Crystal  Space group  Method  Result
BeHf6N4  C2/m, no. 12  r2SCAN meta-GGA  volume 13 Å³ per atom
Sm2Fe15Co2  Cm, no. 8  r2SCAN meta-GGA  volume 14 Å³ per atom
Bi4As2Se3  P-3m1, no. 164  r2SCAN meta-GGA  shear modulus 20 GPa; Young's modulus 50 GPa
Sc5Ga6  Cmmm, no. 65  r2SCAN meta-GGA  shear modulus 45 GPa; Young's modulus 113 GPa